TaSnPt2Se8 (Pm), sheet, 1 layer / HSE06+D3(BJ) / electronic density of states near the Fermi level (within about 0.2 eV) 0.232 states/eV per atom